Calculated properties

A W atom (bonded to 6 S at 2.39 to 2.40 Å; 3.1 Å into the monolayer WS2 from the interface) in a stack of non-crystalline HfO₂ on top of a single WS₂ monolayer was studied in HSE06 on HSE06+D3(BJ) geometries (remark: one small model of the interface), where its intrinsic-atomic-orbital (IAO) charge of W (ground state) equals 0.42 e.